Simulation summary

Q: What does PBEsol+DMFT give for cubic cobalt(II) sulfide (space group F-43m, cubic)?
A: The largest lasting magnetic moment of any d shell in the paramagnetic regime is 0.413 μB, the largest instantaneous d-shell moment m_inst is 1.558 μB and the quasiparticle mass renormalization is 1.577.

Q: What does PBEsol+DMFT give for cubic manganese hexafluorozirconate (-0.5% biaxial strain in the (001) plane)?
A: The largest lasting magnetic moment of any d shell in the paramagnetic regime is 4.913 μB and the largest instantaneous d-shell moment m_inst is 4.922 μB.

Q: What does PBEsol+DMFT give for orthorhombic Ca2PdO4 (space group Cmmm, orthorhombic)?
A: The largest lasting magnetic moment of any d shell in the paramagnetic regime is 0.000 μB and the largest instantaneous d-shell moment m_inst is 1.111 μB.

Q: What does PBEsol+DMFT give for Hf3NbC2Si2 (space group P3m1)?
A: The largest lasting magnetic moment of any d shell in the paramagnetic regime is 0.126 μB, the largest instantaneous d-shell moment m_inst is 1.698 μB and the quasiparticle mass renormalization is 1.036.